Simulation summary

RuAl(110)/FE-Hf0.5Zr0.5O2(001) (Pca2_1)/RuAl(110) junction at zero bias (short circuit), 8 cation planes thick, ordered alloy, CsCl-type RuAl strained to fit the film, abrupt single-domain model, polarization counted from cubic fluorite, with 1/2 O added for each outermost cation at its top interface, polarized toward the top interface, at the interface that the polarization points away from
functional: r2SCAN+rVV10
remark: not checked against measurements
N_contacts/A for O(film)–Al(electrode): 7.6 per nm²
shortest contact distance between film O and electrode Al atoms: 1.83 Å
mean separation of film O and electrode Al atoms in contact across the interface: 1.86 Å
N_contacts/A for O(film)–Ru(electrode): 11.4 per nm²
shortest contact distance between film O and electrode Ru atoms: 2.13 Å
mean separation of film O and electrode Ru atoms in contact across the interface: 2.22 Å